DFT results

* Pt3NbS8 (#164), +3.6% isotropic strain within the (0001) plane: r2SCAN+rVV10 density of states within about 0.4 eV of the Fermi level 0.238 states/eV per atom
* Bi3O4At (P4/mmm): r2SCAN calculated band gap 0.9 eV
* γ''-Ni3Nb, +1.5% isotropic strain within the (001) plane: HSE06 calculated band gap 0.0 eV
* InZr2Hf (#123): PET-OMat-S (machine-learned potential) formation energy -0.2 eV per atom
* HfNb2Ba3O9 (#164): PBEsol formation energy -3.2 eV per atom
* δ′-dititanium nitride, ε_[001] = +2.4%, uniaxial: LDA density of states within about 0.2 eV of the Fermi level 0.416 states/eV per atom
* MoNiF6 (#148): PBEsol formation energy -2.1 eV per atom
* Cd2SiGeP3Bi (P1): PBEsol hole mass (harmonic mean over directions) 0.129 m_e